Computed values

When SnCdSSe (space group P2/m) (under biaxial strain of -0.8% in the (001) plane) is calculated with r²SCAN, the threshold energy for strong absorption (10 per micrometer) is 1.490 eV, the reflectance at 589 nm is 47.74 %, the refractive index n (λ = 589 nm) is 4.019, the refractive index n (λ = 193 nm) is 1.143 and the extinction coefficient at 193 nm is 1.855.

We ran r²SCAN on Bi4Ta2O11 (space group P-1) and found that its mean atomic volume is 15 Å³ per atom.

We ran r²SCAN+rVV10+SOC on Sc4CuAuAg6 (space group I4mm) and found that its E_f is -0.4 eV/atom.

We ran revTPSS on cubic Ba2BiTaO6 (space group Fm-3m) and found that its electron effective mass is 0.69 m_0.

When BAl3P2As2 (space group Cmm2) is calculated with PET-MAD-S 1.6 (machine-learned potential) (remark: without LO-TO splitting), the highest-frequency Γ mode without LO–TO splitting is 546 1/cm.

When InMnGaCl6 (space group P312) (alternating spin-up and spin-down (10-10) planes) is calculated with HSE06, the maximum local spin moment is 4.549 Bohr magnetons.

We ran WC on CuNi7Sn8 (space group P-3m1) and found that its computed E_gap is 0.0 eV.

We ran TM on V5S8 (space group C2/m) and found that its total magnetic moment per atom is 0.7 Bohr magnetons per atom.